Simulation summary

Ge-I, point defect Y_Ge, Y relaxes away from the ideal site, net defect charge +1, phonon scattering by carriers not included / HSE06 (partly with r2SCAN force constants) + T-matrix and Boltzmann transport (remark: the same calculation in r2SCAN missed its lab check on dopants that give free carriers; from a small supercell, whose images affect the defect strongly; rough, as an atom is too loosely held to be harmonic) / lattice thermal conductivity at 300 K (1e17 defects/cm³): 66.1 W/(m K) / lattice thermal conductivity at 300 K (1e18 defects/cm³): 63.0 W/(m K) / lattice thermal conductivity at 300 K (1e19 defects/cm³): 48.9 W/(m K) / lattice thermal conductivity at 300 K (1e20 defects/cm³): 23.5 W/(m K)
Mo(110), with half a layer of O in threefold hollows (2×1), surface O atom (bonded to 3 Mo, and to Ta of the adsorbate; 0.4 Å above the adsorbate-free surface's top heavy atom; one of 2 alike) beside reacted Ta(NMe2)5 (split into C8H24N4Ta (on Mo and O) and C2H6N (on Mo)), coverage 0.89 per nm² / r2SCAN ΔSCF on r2SCAN+rVV10 geometries (remark: its lab check passed, but had no case like this; other products may be lower) / core-level O 1s binding energy (from the Fermi level, calibrated to one measured line): 530.69 eV
otherwise H-terminated Si(001)-2×1, gain peak (mostly the antisymmetric stretch of H bonded to B and Si) in the infrared difference spectrum (after less before, reacting groups only, field normal to the surface, 20 cm-1 line width) of the step B2H6(g) → BH3* + BH3(g) (at the two atoms of one dimer (bare Si and bare Si)), supercell cross-section 2.4 nm² / r2SCAN+rVV10 (remark: not checked against measurements; this method's intensities are noisy on Si and Ge, and weak ones by twofold or more; the product may have lower forms) / infrared intensity gained (per cell, as that of one line of the same height): 1.4 km/mol
TiN(100) (clean surface), tricarbonyl(trimethylenemethane)ruthenium adsorbed on a full inhibitor layer of 1-hexyne (bound by BuCCH → C6H9* + ½ H2; 5.6 per nm²), simulation cell cross-section 1.78 nm² / optB88-vdW//r2SCAN+rVV10 (remark: not checked against measurements; its electronic state is in doubt) / molecular adsorption energy (negative if bound): -0.52 eV